Ce-doped polar orthorhombic (Pca2_1) HfO2 with Ce on 6.25% of cation sites, the dopants filling adjacent cation planes normal to the polar phase's c axis in turn, relaxed lattice, Hf30Ce2O64 simulation cell | DFT (PBEsol) | lattice constant a: 5.248 Å | b lattice parameter: 5.047 Å | unit-cell parameter c: 5.069 Å